Simulation summary

[HSEsol] Ba3Sc2Bi4 intermetallic in C2/m, #12, (110)-oriented surface, t_film = 13.8 Å (remark: doubtful: the k-mesh, or the interpolation on it, may be too coarse): electron affinity (EA) = 2.77 eV
[DFT (r2SCAN)] NaAsS2 in C2/c, #15, (100)-oriented surface, t_film = 13.2 Å: electron affinity (EA) = 3.52 eV
[DFT (r2SCAN)] Na3Sr3Sb2Bi, film, in (10-10) orientation,, ~14 Å thick, indexed on the ordered crystal's axes, outermost Sr replaced by Eu: electron affinity (EA) = 2.32 eV
[DFT (r2SCAN)] MgIn2Po4 in I-42m, #121, (101)-oriented surface, t_film = 17.1 Å: electron affinity (EA) = 4.45 eV
[hybrid DFT (HSE06)] CoSeS in P213, #198, (001)-oriented surface, t_film = 5.6 Å (remark: doubtful: this k-mesh is coarse for a metal): electron affinity (EA) = 4.25 eV
[r2SCAN+rVV10] copper aluminum selenide CuAlSe2 in R3m, #160, (11-20)-oriented surface, t_film = 5.9 Å: electron affinity (EA) = 4.95 eV
[hybrid DFT (HSE06)] Ga3Al2As3Sb2 in Cm, #8, (010)-oriented surface, t_film = 8.3 Å: electron affinity (EA) = 3.87 eV
[rVV10] NiCO5 in P1, #1, isolated sheet, 1 ML (remark: doubtful: the run may have ended in a false, metastable or unconverged electronic or spin state): electron affinity (EA) = 6.27 eV
[DFT (r2SCAN)] zinc oxide ZnO2 in Pa-3, #205, (110)-oriented surface, t_film = 8.6 Å: electron affinity (EA) = 3.83 eV
[r2SCAN+D3(BJ)] Zr2TiSe6 in P-31m, sheet, 2 layers: electron affinity (EA) = 5.35 eV
[optPBE-vdW] sodium chromium oxide Na2CrO4 in I-42m, #121, (100)-oriented surface, t_film = 13.8 Å: electron affinity (EA) = 4.12 eV
[hybrid DFT (HSE06)] Pb4SnSe4Te in R-3m, #166, (11-20)-oriented surface, t_film = 4.3 Å: electron affinity (EA) = 3.14 eV
[HSEsol] osmium telluride OsTe2 in Pnnm, #58, (010)-oriented surface, t_film = 6.4 Å: electron affinity (EA) = 4.73 eV
[DFT (r2SCAN)] cadmium arsenide CdAs2 in P41212, #92, (100)-oriented surface, t_film = 8.4 Å: electron affinity (EA) = 4.25 eV
[DFT (PBEsol)] cesium palladium telluride Cs2PdTe2 in Immm, #71, (100)-oriented surface, t_film = 8.1 Å: electron affinity (EA) = 2.45 eV
[r2SCAN+D3(BJ)-ATM] Mg2ZnO3 in Ama2, (010) surface, 7.9 Å film: electron affinity (EA) = 3.14 eV
[HLE16] CoPSe in Pbca, #61, (001)-oriented surface, t_film = 16.6 Å: electron affinity (EA) = 5.83 eV
[DFT (PBEsol)] Cd3Hg2Se2Te3 in Cm, #8, (010)-oriented surface, t_film = 4.5 Å: electron affinity (EA) = 3.76 eV
[DFT (PBEsol)] cadmium gallium hafnium oxide CdGa2HfO6 in P-3m1, #164, (11-20)-oriented surface, t_film = 3.4 Å: electron affinity (EA) = 4.22 eV
[hybrid DFT (HSE06)] tantalum niobium oxide TaNb2O6 in P42/mnm, #136, (100)-oriented surface, t_film = 9.8 Å: electron affinity (EA) = 4.30 eV
[DFT (r2SCAN)] bismuth antimonide Bi5Sb7, film, in (010) orientation,, t_film ≈ 13 Å, surface ∥ parent {11-20}_hex: electron affinity (EA) = 4.12 eV
[DFT (r2SCAN)] Ag3AsSe4 in Pmn21, #31, (100)-oriented surface, t_film = 11.9 Å: electron affinity (EA) = 4.35 eV
[optPBE-vdW] Ag2ZnIn2S5 in Cm, (010) surface, 7.9 Å film: electron affinity (EA) = 4.73 eV
[WC] HfSnS4 in C2/c, sheet, 2 layers: electron affinity (EA) = 5.82 eV
[DFT (PBEsol)] CuAsSe2, film, in (100) orientation,, ~8 Å thick, indexed on the ordered crystal's axes, outermost As replaced by Bi: electron affinity (EA) = 4.05 eV
[PBEsol+D3] AsSe2 in C2/m, #12, isolated sheet, N = 5 layers: electron affinity (EA) = 4.43 eV
[mBEEF] yttrium selenide Y2Se3 in C2/c, #15, (010)-oriented surface, t_film = 6.0 Å: electron affinity (EA) = 3.09 eV
[DFT (r2SCAN)] potassium platinum hydride K2PtH4 in P42/mnm, #136, (100)-oriented surface, t_film = 8.3 Å: electron affinity (EA) = 1.57 eV
[WC] magnesium carbide MgC2, film, in (110) orientation,, t ≈ 14 Å, outermost C atoms replaced with Si: electron affinity (EA) = 3.85 eV
[DFT (r2SCAN)] CaMgGe in Pnma, (001) surface, 8.3 Å film: electron affinity (EA) = 2.40 eV
[HISS] Mo2SSe2Te in Cm, sheet, 4 layers (remark: doubtful): electron affinity (EA) = 4.02 eV
[DFT (r2SCAN)] Y4ScSb5 in I4/m, (100) surface, 4.8 Å film: electron affinity (EA) = 3.92 eV